Calculated properties

tetragonal Ag$_{2}$InGaS$_{4}$ [I-4]
functional: r²SCAN
strongest IR peak position: 290 1/cm
highest infrared intensity among the vibrational modes: 806 km/mol
total infrared intensity: 2158 km/mol
highest polar LO phonon frequency: 368 1/cm

tetragonal CdZnGe$_{2}$As$_{4}$ [I-4]
functional: r2SCAN + SOC
remark: The undoped crystal's own electrons and holes change the coefficient by 10 μV/K or more up to 10¹⁹ per cm³ at 600 K and up to 10¹⁹ at 900 K, and the second set's often at heavier doping and lower temperature too. Those values, of which some even have their sign reversed, hang on the gap, and on giving electrons and holes the same relaxation time. r2SCAN usually makes a gap too narrow. HSE06 gives these bands a gap of 0.69 eV
thermopower of the undoped material at room temperature assuming DOS-proportional scattering: -386 μV/K
thermopower of the undoped material at 600 K assuming DOS-proportional scattering: -173 μV/K
thermopower of the undoped material at 900 K assuming DOS-proportional scattering: -111 μV/K